DFT results

| crystal | space group | case | functional | remark | result |
|---|---|---|---|---|---|
| TiNb₂Si₆ | C222 | - | optB88-vdW | - | density of states within about 0.4 eV of the Fermi level 0.290 states/eV per atom |
| Ta11W | Cmmm | (010) surface, 20.8 Å film | PET-OMat-S (machine-learned potential) | - | surface energy 2.23 J/m2 |
| LaCuIn | P31m | Zn substituting for In, 1 in 9 | BEEF-vdW | - | density of states within about 0.4 eV of the Fermi level 0.741 states/eV per atom |
| MoWCl₆Br₂ | Imm2 | - | r²SCAN+rVV10 | - | density 4.465 g/cm³; mean distance to the nearest neighbour 2.374 Å; lattice constant a 7.989 Å; lattice constant b 9.176 Å; lattice constant c 6.618 Å; mean distance from W to its 7 nearest neighbours 2.457 Å |
| RhTeBr | - | S substituting for Br in a sheet, 1 in 12 | PBEsol | - | theoretical gap between filled and empty levels 0.259 eV |
| sinoite (Si₂N₂O) | - | H(O) center, on 1 of 12 sublattice sites | r2SCAN | - | theoretical widest gap near the Fermi level 3.101 eV; theoretical gap between filled and empty levels 1.445 eV |
| Ba₅Ge₂Bi | Fmmm | Si(Ge) center, on 1 of 8 sublattice sites | r2SCAN | - | lattice constant a 12.57 Å; lattice constant b 12.54 Å; lattice constant c 16.30 Å; mean distance from the doped site to its nearest neighbour 2.673 Å; change in volume per atom -0.147 % |
| Mg3Pt2Au | P4/mmm | neutral Au vacancy, 54-atom cell | r2SCAN | - | mean outward shift of the defect site's first shell of neighbours -0.020 Å; largest shift of a host atom 0.027 Å |
| Ti₂InAl | P4/mmm | - | HISS | - | density of states within about 0.4 eV of the Fermi level 0.480 states/eV per atom; shear modulus (Hill average) 80.83 GPa; Young's modulus (Hill average) 197.8 GPa; elastic constant C11 241.6 GPa; elastic constant C12 61.80 GPa; elastic constant C13 67.99 GPa |
| Zr₆N₅O | C2/m | (010)-oriented surface, 14.5 Å thick film | BLYP | doubtful: it includes the strain energy of another functional's geometry | surface energy 2.47 J/m2 |
| InAl₇P₄As₄ | Pm | Te(P) center (site 2 of 4), on 1 of 16 sublattice sites | r²SCAN+D3(BJ)+SOC | doubtful: it includes the strain energy of another functional's geometry | substitution energy 1.76 eV |
| Sr₂PbSnO₆ | P2₁/c | (010)-oriented surface, 8.8 Å thick film | HISS | - | ionization energy 7.43 eV |